Calculated properties

[DFT-r2SCAN] chalcopyrite zinc germanium phosphide (I-42d, tetragonal), applied [100]–[001] shear of +2.25%: mean NN distance = 2.335 angstrom, shortest bond length from Zn to its first coordination sphere = 2.353 angstrom, maximum first-shell bond length around zinc = 2.368 angstrom
[DFT-PBEsol] tetragonal RhW (P4/nmm, tetragonal): compression modulus = 308 GPa
[DFT-r2SCAN] Ca2BN2Br (R-3m) (remark: without LO-TO splitting): top zone-centre optical mode = 1771 cm^-1
[SevenNet-0 (machine-learned potential)] LaNi4Cu (F-43m) (remark: without LO-TO splitting): top zone-centre optical mode = 288 cm^-1